formula & system & functional & remark & ΔE$_{seg}$ for the most stable segregation site, bulk Mo substitutional reference (negative = attractive) [eV] \\
\hline
La at the Σ7 (321)[-111] symmetric tilt grain boundary in bcc Mo & one solute atom per 0.93 nm² & r2SCAN meta-GGA & this method missed its lab check & -2.48 \\